DFT results

| Crystal | Symmetry | System | Functional | Remark | Common logarithm of the equilibrium He-to-host atom ratio in solid solution at 100 °C | Common logarithm of the equilibrium He-to-host atom ratio in solid solution at 400 °C | Common logarithm of the equilibrium He-to-host atom ratio in solid solution at 800 °C |
|---|---|---|---|---|---|---|---|
| Cu | Fm-3m | interstitial He, under 1 bar of He, if no compound forms | PBEsol on rescaled r2SCAN geometries | not checked against measurements | -62.6 | -37.2 | -25.4 |
| titanium mononitride | Fm-3m | point defect He_i, under 1 bar of He, if no compound forms | r2SCAN+rVV10 on rescaled r2SCAN geometries | not checked against measurements | -75.9 | -45.0 | -30.8 |